DFT results

| Formula | System | Functional | Remark | Result |
|---|---|---|---|---|
| SiO₂/Si₀.₇₅Ge₀.₂₅(110) strained to Si | Si dangling bond (backed by three Si, a centre of the Pb family) with added Cl near the interface, 0.8 Å into the Si0.75Ge0.25 from interface 2 | DFT (r2SCAN) | one site in one model; the site was built around H, so may be tight; a lower structure may be missing; not checked against measurements | passivation reaction energy (negative if exothermic) exchanging atoms with Cl2 molecules (Fermi level at mid-gap of Si0.75Ge0.25) -1.75 eV; passivation reaction energy (negative if exothermic) from HCl, releasing 1/2 H2 (Fermi level at mid-gap of Si0.75Ge0.25) -0.78 eV |
| splitting of surface-bound CH₃C(CH₂)NCH₂ into surface-bound CH₃C(CH₂)NCH and one hydrogen adatom on the nickel/silicon-terminated (010) face of NiSi (b the shortest axis, c the longest) | - | r2SCAN+rVV10//rev-vdW-DF2 | the same calculation in rev-vdW-DF2 missed its lab check | activation barrier from the adsorbed reactant 1.54 eV; energy of the transition state relative to the gas-phase reactant -2.47 eV |
| bare β-Ga2O3(010) | ordered monolayer of the carboxylic acid C5H10O2 (R-COOH → RCOO* + H*, R = butyl, H* on a surface anion), 4.37 molecules per nm², 3 per cell | optB88-vdW on rev-vdW-DF2 geometries | this kind of calculation missed its lab check; such changes were mostly too negative | change in work function on coating (the step in the vacuum level, with no band bending) -1.66 eV |
| hydroxylated (0001) surface of hexagonal La₂O₃ with 10.0 OH groups per nm² | reaction O-La(iPrCp)2* + H2O → O-La(iPrCp)(OH)* + iPrCpH (co-reactant's ligand exchange; following O-H* + La(iPrCp)3 → O-La(iPrCp)2* + iPrCpH; the grafted La is bonded to one O and two OH of the surface), 1.20 nm² cell | r2SCAN+rVV10 | this method missed its lab check on barriers; the barrier may be largely the molecule's release from another site; the path ends above the lowest product, and the step's own rise may be far lower | overall barrier (largest rise from any state to a later one, desorption included) 1.75 eV |